Calculated properties

hydrogen interstitial close to the amorphous HfO2/amorphous In2O3 interface (2.3 Å into the amorphous In2O3 from interface 1, bonded to 1 O at charge +1, bonded to 2 In at charge -1, Fermi level at the VBM of amorphous In2O3, against H2 molecules) was studied in r²SCAN (remark: one site in one model; its depth differs with its charge; not checked against measurements), where its formation energy of the -1 charge state equals 2.87 eV.
Tungsten on the gallium site in monoclinic Ga2O3 (charge +1, spin 1, on the Ga site with 6 O at a mean 2.00 Å, about C1 symmetry, nucleus: W with 6 O at 1.95 to 2.11 Å, part of the defect and with the most spin) was studied in DD-PBE0 on HSE06 geometries (remark: transition-metal guests' couplings missed their lab check; much of the isotropic part may be the PAW potential's error; the PAW potential made test molecules' isotropic parts too large; the orbital term is left out, and may be large; the isotropic part lacks core polarization), where its isotropic component of the ¹⁸³W hyperfine interaction equals -183 MHz.
Aluminum on the yttrium site in cubic Y2O3 (charge +2, C2 symmetry, local vibrational mode: the 2nd highest of 2, mainly a stretch of O-Al) was studied in r²SCAN (remark: may lie within the host's longitudinal optical band), where its mode kinetic energy fraction on O at 1.82 Å from the defect's Al equals 0.52, its fraction of the mode's kinetic energy localized on the defect's Al atom equals 0.21 and its displacement angle θ relative to ⟨111⟩ (defect Al) equals 7 degrees.
Within r2SCAN (VASP), substitutional V on the C site at the (111) intrinsic stacking fault in C in Fd-3m (charge +1) (remark: not checked against measurements; a lower structure may be missing) is found to have an E_seg at the site nearest the fault plane, negative for binding of -0.481 eV.
Within BEEF-vdW on rescaled rev-vdW-DF2 geometries, Ru in place of one Si atom 5.4 Å below the Si-terminated C49-TiSi2(021) surface (axes a < c < b) (remark: the same calculation in rev-vdW-DF2 missed its lab check on pure metals; the real surface would probably be partly covered by its own adatoms) is found to have a substitutional energy of Ru at the Si site (μ_Ru and μ_Si from the pure solids) of 1.16 eV.
Sn substituting for Si at the C-core vacancy-type Frank partial dislocation in SiC in P63mc (4H polytype, Burgers vector 1/4[0001], line along ⟨11-20⟩, fault plane (0001), lowest core structure found, one defect per 12.3 Å of line) was studied in HSE06 on r2SCAN geometries (remark: not checked against measurements), where its lowest-formation-energy charge state in the dislocation core, EF at midgap equals 0.00 e, its lowest-formation-energy charge state in the bulk crystal, EF at midgap equals 0.00 e and its Fermi level above the bulk VBM at which the defect at the core changes between charge states +2 and 0 equals 1.02 eV.
Within HSE, F on O's site next to Mg on Ti's site in rutile TiO2 in P42/mnm (charge 0, spin 1/2, about C1 symmetry, nucleus: O with 3 Ti at 1.93 to 2.00 Å, 2.71 Å from the atom with the most spin, mean of 2 alike) (remark: this charge is never the stable one) is found to have an isotropic ¹⁷O hyperfine constant A_iso of -3.62 MHz, a ¹⁷O dipolar hyperfine coupling T (A∥ = a_iso + 2T) of -3.82 MHz, an oxygen-17 quadrupole coupling constant (QCC) of 1.62 MHz, an EFG asymmetry parameter η of 0.77, a local spin population from Voronoi analysis of 0.020 electrons and a s-projected spin magnetization within the atom's PAW sphere of 0.001 electrons.
Within HSE, sulfur on the oxygen site complexed with sulfur on the oxygen site in wurtzite ZnO (in its lowest form at each charge) (remark: not checked against measurements) is found to have a formation energy relative to the unstrained crystal at -1.5% hydrostatic volume strain, charge +2, Fermi energy at the valence band edge of 400 meV, a formation energy relative to the unstrained crystal at +1.5% hydrostatic volume strain, charge +2, Fermi energy at the valence band edge of -395 meV, an E_form(ε_biax = -2%) − E_form(ε_biax = 0), (001) plane, q = +2, EF = EV of 398 meV, an E_form(ε_biax = +2%) − E_form(ε_biax = 0), (001) plane, q = +2, EF = EV of -478 meV, a ΔE_form (-1% strain, uniaxial stress ∥ [100], q = +2, EF at VBM, most stable orientation) of 15 meV and a ΔE_form (+1% strain, uniaxial stress ∥ [100], q = +2, EF at VBM, most stable orientation) of -70 meV.